Simulation summary

Ni2AgIn2, thin (11-20)-oriented layer, thickness of about 9 Å, with substitution of the outermost Ag by Pd / HSE06 hybrid DFT / work function Φ 4.38 eV
TaIrRh [P63/mmc], (10-10) surface, 11.4 Å film / vdW-DF2 / work function Φ 3.95 eV
Ba2SrAg (010) surface [Pnma, orthorhombic], d_slab = 11.1 Å / HSE06 hybrid DFT / work function Φ 2.32 eV
Pt5Cu4 (110) surface [I4/mmm, tetragonal], d_slab = 11.4 Å / MGGAC / work function Φ 5.37 eV